## S adsorbed on clean Ge(100)-p(2×2) with tilted dimers, 9.4 atoms/nm², 1.28 nm² surface cell
r2SCAN+rVV10 results
remark: a rebuilt layer, which a real surface needn't reach
average Bader charge on added S atoms coordinated to 2 Ge: -0.72 e
mean S-Ge bond distance for added S coordinated to 2 Ge: 2.243 Å